Calculated properties

Formula; Symmetry; Case; Functional; Work function [eV]
TiRhAs; Pnma; (112) surface; r²SCAN; 4.44
Fe8Co2Ga; C2/m; (201) surface; r²SCAN; 4.11
MgPd4Au4(211) surface; I4/mmm; -; r²SCAN; 4.85
LaPdCuGa2(103) surface; P4/nmm; -; r²SCAN; 3.84
Mg2RhCu3; R-3m; (11-26) surface; r²SCAN; 4.02
YFe2Ge2(105) surface; I4/mmm; -; r²SCAN; 3.79
Ti10OsSb5(210) surface; I422; -; r²SCAN; 4.08
Y5Au2; C2/c; (311) surface; r²SCAN; 2.74
Hf3Cu4(110) surface; I4/mmm; -; r²SCAN; 4.30
Fe5Co4Ge(310) surface; C2/m; -; r²SCAN; 4.42
Ti2Pd3(100) surface; Cmcm; -; r²SCAN; 4.76
Fe2Co3(110) surface; I4/mmm; -; r²SCAN; 4.89
Y4BiTe3(100) surface; I4/mmm; -; r²SCAN+rVV10; 2.92
HfZrSb(101) surface; Pnma; -; r²SCAN; 3.78
Fe3Au(001) surface; P4/mmm; -; r²SCAN; 4.55
ThOs2Ge2(001) surface; I4/mmm; -; r²SCAN; 2.81
MgTaOs2(331) surface; Fm-3m; -; r²SCAN; 4.24
Sm2Ru5Ga9(112) surface; I4/mmm; -; r²SCAN; 3.49
MnFeGa(113) surface; Pnma; -; r²SCAN; 4.32
Zr2MoIn(111) surface; Fm-3m; -; r²SCAN; 3.85
TiVW2(211) surface; Fm-3m; -; r²SCAN; 4.05
Mn2Co3Al; Cmmm; (110) surface; r²SCAN; 4.32
Au8Cd(301) surface; I4/mmm; -; r²SCAN; 4.98
TbMg2(10-12) surface; P6_3/mmc; -; r²SCAN; 3.30